Simulation summary

reaction chd* → cyclo[CH2CHCHCHCHCH]* + H* on Mo(110) precovered with 1.7 PhEt per nm², 1.75 nm² cell, PhEt: ethylbenzene, chd: 1,3-cyclohexadiene by RPBE//rev-vdW-DF2 (remark: the layer rearranges into a higher form than its reference, and a lower one may exist; the search may have missed a lower arrangement of the layer) → barrier height from the adsorbed reactant to the transition state 0.36 eV